Task: estimate the PBEsol on HSE06 geometries result for the $\mathrm{Zr_{Al}}$-$\mathrm{C_{N}}$ associate in wurtzite aluminum nitride (charge -1, spin 1/2, about Cs symmetry, nucleus: Al with 4 N at 1.87 to 1.93 Å, 2.91 Å from the atom with the most spin, mean of 2 alike) (remark: the isotropic part lacks core polarization).
Answer: isotropic ²⁷Al hyperfine coupling a -0.04 MHz and axial ²⁷Al hyperfine coupling b (A∥ = a + 2b) 2.53 MHz